Simulation summary

Crystal & Space group & Case & Functional & Remark & Result \\
\hline
amorphous phase of In-Ga-Zn-O with 1:1:2 cation stoichiometry & - & Zn atom (neighbours O at 1.90, 1.92, 2.02 and 2.15 Å; nearest metal Zn at 2.92 Å; 2.46 Å from the defect) at interstitial H (charge +1; as a hydroxyl; nearest metals Zn at 2.3 Å, Zn at 2.5 Å, Ga at 2.5 Å, In at 2.9 Å and Ga at 3.0 Å) & HSE06 on r²SCAN geometries & such values missed their lab check; a learned potential made the glass & electric quadrupole interaction constant C_Q(⁶⁷Zn) -28.5 MHz; EFG asymmetry parameter η 0.69 \\
amorphous indium zinc oxide with an atomic In:Zn ratio of 1:2 & - & O atom (bonded to 2 In and 1 Zn; 3.52 Å from the defect) at an O vacancy holding two H (charge 0; as two H on metals; the missing O was bonded to 2 In and 2 Zn; nearest metals Zn at 1.9 Å, In at 2.1 Å, In at 2.2 Å, Zn at 3.0 Å and Zn at 3.3 Å) & DFT-r2SCAN & not checked against measurements; a learned potential made the glass; with the core hole its sign may differ & initial-state ΔBE(O 1s) vs. the O mean in the defect-free film -0.43 eV; O 1s binding energy shift without final-state effects, relative to the same atom in the absence of the defect -0.09 eV \\
gaseous Te(NH2) & - & name: amidotellurium & binary-encounter-Bethe (BEB) theory on Hartree-Fock orbitals with an ωB97M-V threshold & not checked against measurements & total electron-impact ionization cross section at the peak 7.99 Å²; electron energy at the ionization cross section maximum 58 eV \\
gas-phase reaction MoCpH(CO)3 + NH3 → MoCp(NH2)(CO)3 + H2 & - & - & transition-state theory on CCSD(T)//PBE0-D3(BJ) & not checked against measurements; the barrier from the reactants' complex may be much higher & log10 of the pseudo-first-order rate constant in s⁻¹ at 100 Pa of co-reactant and 200 °C -28.2; log10 of the pseudo-first-order rate constant in s⁻¹ at 100 Pa of co-reactant and 300 °C -22.8; log10 of the pseudo-first-order rate constant in s⁻¹ at 100 Pa of co-reactant and 400 °C -19.0 \\
the Σ35 (513)[11-2] symmetric tilt grain boundary in bcc Mo & - & - & DFT-r2SCAN & - & closest Mo-Mo approach 2.38 Å \\
gas-phase ligand-exchange reaction SnCl$_{4}$ + SiH$_{2}$I$_{2}$ → SnCl$_{3}$I + SiH$_{2}$ClI & - & - & ωB97X-D3(BJ) & - & entropy change of the reaction at 298 K and 1 bar 15.5 J/(mol K); zero-point energy correction to the reaction enthalpy 0.6 kJ/mol \\
wurtzite ZnO & P63mc & interstitial F, charge -1, no free-carrier scattering, 1e20 defects/cm³, averaged over directions & HSE06 (partly with r²SCAN force constants) + T-matrix and Boltzmann transport & the same calculation in r2SCAN missed its lab check on dopants that give free carriers; the defect's scattering is probably a little low & κ$_{L}$ at 200 K 65.5 W m-1 K-1; κ$_{L}$ at 400 K 30.8 W m-1 K-1; κ$_{L}$ at 600 K 19.5 W m-1 K-1 \\
the gas-phase dissociative ionization e⁻ + GeCl(OEt) → Ge(OEt)⁺ + Cl + 2 e⁻ & - & - & r²SCAN-D4//ωB97X-D3(BJ) & not checked against measurements & reaction threshold energy from thermochemistry at 0 K 10.78 eV \\
an interstitial N2 molecule in amorphous In-Ga-Zn oxide (In:Ga:Zn = 4:2:3) & - & at a site beside a void where it rests at charge 0 as an N2 molecule, with N bonded to no metal, and N bonded to no metal, Fermi level at the conduction band minimum, against N2 gas & DD-PBE0 & a learned potential made the glass; not checked against measurements; without dispersion; one site in one model & formation energy in charge state 0 1.80 eV \\
α-cristobalite SiO$_{2}$(101) (Si-H coverage 4.9 nm⁻²) & - & reaction Si-H* + Ru(tmm)(CO)3 → Si-Ru(CO)3(tmm·H)* (Ru(tmm)(CO)3 = tricarbonyl(trimethylenemethane)ruthenium), supercell area of 1.63 nm² & ωB97M-V//r²SCAN+rVV10 & r2SCAN+rVV10 missed its lab check on barriers & activation barrier from the adsorbed state 2.79 eV; transition-state energy referenced to the reactants at infinite separation 2.32 eV \\
cleavage of the Si–O bond by aqueous HF$_{2}$⁻ in the Si(OH)F$_{2}$-OSiH$_{3}$ cluster model of SiO$_{2}$ & - & 1 further explicit water, etchant at 1 mol/L, associative path & DLPNO-CCSD(T)/CBS//B3LYP-D4 plus ωB97M-V/SMD solvation & this method missed its lab check; the change with temperature is unreliable; with so few waters the separated reactants lie too high, so the etchant seems too reactive & log10 k (Eyring, per bond, k in s⁻¹, 80 °C, 1 M etchant) 6.6 \\
W & Im-3m, no. 229 & exchange of a solute Al atom with a neighboring W vacancy, hop length 2.74 Å, hop vector (0.5, 0.5, 0.5) in units of the lattice vectors a, b, c & RPBE + a wind-force scattering model & the same calculation in r2SCAN missed its lab check; the calculated sign isn't robust; its sign is often wrong in transition metals & electron-wind coefficient K = Z*$_{wind}$ ρ for current along the jump (negative for a push along the electron flow) 28 uOhm cm \\